Simulation summary

## N vacancy near the interface of SiO2 on Si3N4 (model 2), 0.0 angstroms inside the Si3N4 (amorphous) from interface 1
HSE06 results
remark: one site in one model; the glass itself may hold the carrier; the defect moves or rebonds away from this site; includes a wider rearrangement of the stack; its rebonding leaves an atom further out short of a bond; an unsure charge correction; this method missed its lab check
(+3/+1) charge transition level above the a-Si3N4 VBM: 0.77 eV